DFT results

| Crystal | Space group | Theory | Result | expt. |
|---|---|---|---|---|
| Rb₃Mg₂PbBi₃ | Pmmn | r²SCAN+rVV10 | density 5.57 g/cm³; energy above competing phases 46 meV/atom; cohesive energy 2.36 eV/atom | - |
| chlorargyrite (AgCl) | - | DD-r²SCANH with spin-orbit coupling | computed band gap 3.17 eV | band gap = 3.2 eV (rock-salt, 300 K, indirect) |
| TlAuS₂ | C2/c | r²SCAN+rVV10 | computed least direct gap 1.35 eV | - |
| K₂TlTaS₄ | I4̄2m | r2SCAN | magnetic moment 0.00 μB per atom | - |
| LaFeN2 | I-42d | r2SCAN | computed least direct gap 0.97 eV | - |
| Zr₂SnGeTe₂ | I4/mmm | r2SCAN | density 7.48 g/cm³; energy above competing phases 62 meV/atom; cohesive energy 4.62 eV/atom; states at Fermi level 0.25 per eV per atom | - |
| ThIrSn | P-62m | r2SCAN | shear modulus 60 GPa; Young's modulus 159 GPa | - |
| YOs₂ | Fd3̄m | r2SCAN | magnetic moment 0.00 μB per atom | - |
| BaNi₂O₄ | P6₃22 | r²SCAN+U | volume 15.5 Å³ per atom | - |
| CoBeAl | I4mm | a learned potential, on a structure that the potential relaxed and DFT didn't | volume by a learned potential, on a structure that it relaxed and DFT didn't 10.51 Å³ per atom; formation energy by a learned potential, on a structure that it relaxed and DFT didn't -0.346 eV per atom; energy above rivals by a learned potential, on a structure that it relaxed and DFT didn't 120 meV per atom | - |
| CsAgPO₄ | Cmme | r2SCAN | formation energy -1.79 eV per atom | - |
| HeCoF₃ | Cmmm | r²SCAN+U | volume 11.1 Å³ per atom | - |